DFT results

At the DFT-HSE06 level, a (021) slab of montroydite (HgO) (Pnma, #62) (O-terminated, with 2 Hg beneath, from the bulk band edges) shows an ionization energy of 6.76 eV.
According to DFT-r2SCAN, the (010) surface of NaCuZr2F11 (P-1) (ending in CuF2 over F and, on the other side, ending in F over F and Zr) has an avg. surface energy γ_s of 0.54 J m⁻² and an average tensile surface stress (τ_11 + τ_22)/2 of 0.0 N/m.
According to r²SCAN with HSE06 band edges, Ge vacancy in Cd2SnGeP4 (I-4) (in the growth that favours it most) has a defect formation enthalpy with the Fermi energy at midgap of 1.54 eV.
At the DFT-HSE06 level, a (10-2) slab of CuGeO3 (P21/c, #14) (O-terminated, with CuGeO beneath, from the bulk band edges) shows an E_vac − E_CBM of 4.56 eV.
According to DFT-r2SCAN, a (100) slab of Ti2Zr2GeSi (P4mm, #99) (ZrTiSi-terminated, with ZrTiGe beneath) has an electron work function of 3.81 eV.
At the r²SCAN with HSE06 band edges level, a vacant Se site in B1 MgSe (remark: further charges may be stable) shows an emission FWHM at room temperature for hole capture in charge state +1 of 0.47 eV.
At the DFT-r2SCAN level, a (100) slab of CuYO3 (Pnma, #62) (terminated by 2 O, with Y beneath) shows a displacement of surface oxygen atoms away from the middle of the slab of -0.12 Å.
At the DFT-r2SCAN level, a configurationally random alloy of LaCu0.75Rh0.25Ge2 (Cmcm, #63) shows an energy of mixing of -3.9 meV per atom, a regular solution parameter Ω of -0.084 eV per shared site, a crystal density of 7.33 g cm⁻³ and a relative volume deviation from Vegard's law of -0.1 %.
At the DFT-r2SCAN level, the (001) surface of Ba2Nd2Co4O11 (Pmmm) (ending in 2 O over Ba, from the bulk band edges) (remark: 4f levels left out) shows an E_vac − E_CBM of 2.61 eV.
At the DFT-HSE06 level, a (10-11) slab of phenakite-type MoLi2O4 (terminated by O (out of LiO), with Li, Li, O, Mo, O, O and O beneath, from the bulk band edges) shows an ionization energy of 8.78 eV.
According to DFT-r2SCAN, the (011) surface of CeHf7O16 (P1) (ending in half a plane of O over O and 2 O and, on the other side, ending in half a plane of O over O, O and O) has an avg. surface energy γ_s of 1.30 J m⁻² and an average tensile surface stress (τ_11 + τ_22)/2 of 3.7 N/m.
According to r²SCAN with HSE06 band edges, interstitial O in low clinoenstatite MgSiO3 (in the growth limit that most favours this defect) (remark: further charges may be stable) has a defect formation enthalpy with the Fermi energy at midgap of 2.63 eV.
According to DFT-r2SCAN, a (10-11) slab of AlGaV4N2 (P-6m2, #187) (V-terminated, with N beneath) has an electron work function of 3.59 eV.
At the r²SCAN with HSE06 band edges level, Nd on Mo's site in RbNdMo2O8 (Pbcn) (remark: 4f levels left out) shows a charge-state transition level (0/-) referenced to the VBM of 3.06 eV, a charge-state transition level (0/-) under the CBM of 2.07 eV, a charge-state transition level (-/2-) referenced to the VBM of 3.33 eV, a charge-state transition level (-/2-) under the CBM of 1.80 eV, a charge-state transition level (2-/3-) referenced to the VBM of 3.97 eV and a charge-state transition level (2-/3-) under the CBM of 1.16 eV.
At the r²SCAN with HSE06 band edges level, a Si-on-Ga substitution in GaLu5S9 (P-1, #2) shows a charge-state transition level (+/0) referenced to the VBM of 2.71 eV and a charge-state transition level (+/0) under the CBM of 0.05 eV.
At the r²SCAN on a learned potential's paths level, interstitial N (N_i) diffusion in HfSc5N5 (C2/m, #12) (path: the easiest that leads in all three directions) shows an activation energy for migration in all three dimensions of 7.91 eV.